Calculated properties

We ran r²SCAN+rVV10 on ZrMo$_3$Te$_6$I$_2$ in P6$_3$/mmc and found that its bulk modulus K is 36 GPa. We ran r²SCAN+rVV10 on Li$_4$CaAs$_2$ in R$\bar{3}$m and found that its bulk modulus K is 43 GPa. When Fe$_{15}$Co$_{12}$Cu$_2$Ga$_3$ in P$\bar{4}$m2 is calculated with DFT-r2SCAN, the bulk modulus K is 183 GPa. We ran DFT-r2SCAN on Ta$_5$PtZn$_2$ in P$\bar{4}$m2 and found that its bulk modulus K is 198 GPa. When PbSn$_3$O$_8$ in Cmmm is calculated with r²SCAN+rVV10, the bulk modulus K is 196 GPa. When KNiBO$_3$ in P2$_1$3 is calculated with r²SCAN+U, the bulk modulus K is 68 GPa. We ran r²SCAN+rVV10 on ZrW$_2$O$_8$ in P2$_1$/m and found that its bulk modulus K is 87 GPa. In experiments on ZrW2O8 (cubic, P213), the bulk modulus is 72.5 GPa. We ran DFT-r2SCAN on GeSb$_7$ in Pm and found that its bulk modulus K is 31 GPa. We ran DFT-r2SCAN on LiMn$_5$N$_6$ in C2/m and found that its bulk modulus K is 207 GPa. When TiTaW3Hg in P4/nmm is calculated with DFT-r2SCAN, the bulk modulus K is 178 GPa. When CsK$_4$NaIn$_2$NHS$_5$ in P1 is calculated with r²SCAN+rVV10, the bulk modulus K is 22 GPa. We ran r²SCAN+U on gamma-FeO(OH) in Cmc2$_1$ and found that its bulk modulus K is 94 GPa. Experiment gives FeO(OH) (phase not stated) a bulk modulus of 111 GPa. We ran DFT-r2SCAN on AcBi$_{12}$Sc$_{11}$O$_{36}$ in P1 and found that its bulk modulus K is 94 GPa. We ran DFT-r2SCAN on Mg$_2$Ti$_3$Pt$_{23}$ in P2/m and found that its bulk modulus K is 233 GPa. We ran r²SCAN+rVV10 on BiScO$_4$ in P$\bar{1}$ and found that its bulk modulus K is 160 GPa. When Ti2NbWC4 in P63/mmc is calculated with DFT-r2SCAN, the bulk modulus K is 308 GPa. When CsPtGa$_4$Ge$_2$ in P4/mmm is calculated with DFT-r2SCAN, the bulk modulus K is 37 GPa. We ran DFT-r2SCAN on Ni21Cd5In9Sb7 in P-6 and found that its bulk modulus K is 113 GPa. When Ca$_2$HgAl in Fm$\bar{3}$m is calculated with DFT-r2SCAN, the bulk modulus K is 40 GPa. When Sc$_4$GeS$_3$ in Pnnm is calculated with DFT-r2SCAN, the bulk modulus K is 96 GPa. When La$_3$SbO$_7$ in Cmcm is calculated with DFT-r2SCAN, the bulk modulus K is 129 GPa. When Ca$_2$MgSc$_2$HfO$_8$ in P2$_1$/c is calculated with DFT-r2SCAN, the bulk modulus K is 151 GPa. We ran r²SCAN+rVV10 on Cu$_{16}$Cd$_8$Sn$_7$MoTe$_{24}$Se$_8$ in Cm and found that its bulk modulus K is 55 GPa. When Ba$_2$Bi$_2$O$_5$ in P2$_1$/m is calculated with r²SCAN+U, the bulk modulus K is 40 GPa.